First-principles data

[DFT-PBEsol] trigonal In2B2PSb3 [P3m1]: minimum optical phonon frequency ω_min at the Γ point (imaginary modes negative) = 26.01 cm^-1
[MACE-MPA-0 (machine-learned potential)] orthorhombic Ti3O [Cmmm] (remark: without LO-TO splitting): highest optical phonon frequency at Γ = 375 cm^-1